Sc3PtAuIn3 (P-6) / r2SCAN meta-GGA / electrons per atom (filled shells, Sc 3d) 1.8 / band centre from the Fermi level (filled shells, Sc 3d) -2.25 eV / electrons per atom (filled shells, Pt 5d) 8.9 / band centre from the Fermi level (filled shells, Pt 5d) -3.92 eV / electrons per atom (filled shells, Au 5d) 9.6 / band centre from the Fermi level (filled shells, Au 5d) -5.32 eV
K2O15Si6Ti (P21) / r²SCAN with spin–orbit coupling / valence spin splitting 0.00 meV / conduction spin splitting 1 meV
MoRu2 (C2/m) / r2SCAN meta-GGA / states at the Fermi level 0.75 per eV per atom
Ba8Br4N3P (R-3m) / r²SCAN+rVV10 / electron mass (in the ab plane) 0.57 m_e / electron mass (along c) 0.66 m_e
Br8Fe2KNi (P1) / r²SCAN+U+rVV10 / site moments (Ni) -1.60 μB
BeRb2S4V (Fddd) / r²SCAN+rVV10 / formation energy -1.30 eV/atom
Ca3La4O9 (R3) / r2SCAN meta-GGA / hole mass (in the ab plane) 3.2 m_e / hole mass (along c) 6.1 m_e
BiClCrO4 (C2/m) / r2SCAN meta-GGA / electron mass (at 9° from a) 2.2 m_e / electron mass (along b) 3.0 m_e / electron mass (at 9° from the normal to the ab plane) 18 m_e